Computed values

P-doped 4H-SiC (P6₃mc, 1.0×10²¹ cm⁻³, 2.08% of C sites substituted), neutral dopants periodically arranged on hexagonal sites (4 Si neighbors, symmetry 3m), undoped lattice constants from r2SCAN, SOC omitted; HSE06 on r²SCAN geometries (remark: this method missed its lab check; another form is close in energy, and other methods may prefer it); optical effective mass (undoped host with as many electrons in rigid bands) 0.421 m_e; unscreened plasma energy (undoped host with as many electrons in rigid bands) 1.82 eV
Si3Ge (P-4m2) with B on 2.08% of the Ge sites (2.5×10²⁰ cm⁻³), ordered alloy, periodic array of neutral dopants, at the undoped r2SCAN lattice, no spin-orbit coupling; LAK on r²SCAN geometries (remark: the same calculation in HSE06 missed its lab check); optical effective mass (undoped host with as many holes in rigid bands) 0.331 m_e; unscreened plasma energy (undoped host with as many holes in rigid bands) 1.02 eV
P63mc 4H-SiC with 0.781% substitution of C by N (3.8×10²⁰ cm⁻³), neutral dopants periodically arranged on hexagonal sites (4 Si neighbors, symmetry 3m), undoped lattice constants from r2SCAN, SOC omitted; TASK on r²SCAN geometries (remark: the same calculation in HSE06 missed its lab check; another form is close in energy, and other methods may prefer it); optical effective mass (undoped host with as many electrons in rigid bands) 0.391 m_e; unscreened plasma energy (undoped host with as many electrons in rigid bands) 1.15 eV
2H-WSe2 (P63/mmc) with Nb on 2% of the W sites (3.2×10²⁰ cm⁻³), bulk layered crystal, periodic array of neutral dopants, at the undoped r2SCAN+rVV10 lattice, no spin-orbit coupling; TASK on r²SCAN+rVV10 geometries (remark: the same calculation in HSE06 missed its lab check; the sampled k-points may miss some valleys); optical effective mass (undoped host with as many holes in jellium) 0.820 m_e; unscreened plasma energy (undoped host with as many holes in jellium) 0.736 eV
P63mc 4H-SiC with 0.781% substitution of Si by Sb (3.8×10²⁰ cm⁻³), neutral dopants periodically arranged on hexagonal sites (4 C neighbors, symmetry 3m), undoped lattice constants from r2SCAN, SOC omitted; r2SCAN meta-GGA (remark: the same calculation in HSE06 missed its lab check; another form is close in energy, and other methods may prefer it); optical effective mass (undoped host with as many electrons in rigid bands) 0.407 m_e; unscreened plasma energy (undoped host with as many electrons in rigid bands) 1.13 eV
Si3Ge (P-4m2) with Te on 12.5% of the Ge sites (1.5×10²¹ cm⁻³), ordered alloy, periodic array of neutral dopants, at the undoped r2SCAN lattice, no spin-orbit coupling; HSE06 on r²SCAN geometries (remark: this method missed its lab check); optical effective mass (undoped host with as many electrons in rigid bands) 0.434 m_e; unscreened plasma energy (undoped host with as many electrons in rigid bands) 3.10 eV
Si3Ge (P-4m2) with Al on 12.5% of the Ge sites (1.5×10²¹ cm⁻³), ordered alloy, periodic array of neutral dopants, at the undoped r2SCAN lattice, no spin-orbit coupling; TASK on r²SCAN geometries (remark: the same calculation in HSE06 missed its lab check); optical effective mass (undoped host with as many holes in rigid bands) 0.344 m_e; unscreened plasma energy (undoped host with as many holes in rigid bands) 2.46 eV
2H polytype of WS2 (P63/mmc) with phosphorus replacing 6.25% of the sulfur (2.3×10²¹ dopant atoms per cm³), bulk layered compound, periodic impurities in the neutral charge state, lattice vectors from r2SCAN+rVV10 before doping, SOC off; r²SCAN on r²SCAN+rVV10 geometries (remark: the same calculation in HSE06 missed its lab check); optical effective mass (undoped host with as many holes in rigid bands) 0.852 m_e; unscreened plasma energy (undoped host with as many holes in rigid bands) 1.93 eV
crystalline SiGe (F-43m) containing 6.25 Sb_Ge impurities per hundred Ge sites (1.5×10²¹ cm⁻³), atomically ordered alloy, neutral dopants on a regular lattice, r2SCAN cell of the dopant-free crystal, SOC off; r2SCAN meta-GGA (remark: the same calculation in HSE06 missed its lab check); optical effective mass (undoped host with as many electrons in rigid bands) 0.393 m_e; unscreened plasma energy (undoped host with as many electrons in rigid bands) 2.27 eV
WS2 (2H polytype, P63/mmc) containing 7.7×10²⁰ V atoms per cm³ on 4.17% of its W lattice sites, bulk layered compound, periodic impurities in the neutral charge state, lattice vectors from r2SCAN+rVV10 before doping, SOC off; r²SCAN on r²SCAN+rVV10 geometries (remark: the same calculation in HSE06 missed its lab check); optical effective mass (undoped host with as many holes in rigid bands) 0.791 m_e; unscreened plasma energy (undoped host with as many holes in rigid bands) 1.16 eV
Si3Ge (P-4m2) with Sb on 4.17% of the Si sites (1.5×10²¹ cm⁻³), ordered alloy, periodic array of neutral dopants, site beside 2 Si and 2 Ge, at the undoped r2SCAN lattice, site symmetry mm2, no spin-orbit coupling; TASK on r²SCAN geometries (remark: the same calculation in HSE06 missed its lab check; another form is close in energy, and other methods may prefer it); optical effective mass (undoped host with as many electrons in rigid bands) 0.453 m_e; unscreened plasma energy (undoped host with as many electrons in rigid bands) 2.14 eV
B-substituted Si3Ge (P-4m2, 1.56% of Ge atoms replaced, dopant density 1.9×10²⁰ cm⁻³), atomically ordered alloy, neutral dopants on a regular lattice, r2SCAN cell of the dopant-free crystal, SOC off; LAK on r²SCAN geometries (remark: the same calculation in HSE06 missed its lab check); optical effective mass (undoped host with as many holes in rigid bands) 0.328 m_e; unscreened plasma energy (undoped host with as many holes in rigid bands) 0.890 eV